First-principles data

[r2SCAN] (10-11) Ba5Al5Sn surface (P-6m2, hexagonal), terminated by BaAl over 2 Ba and, on the other side, terminated by BaAl over Ba: average surface formation energy = 0.64 J m-2, mean tensile surface stress τ (in-plane average) = 0.3 N/m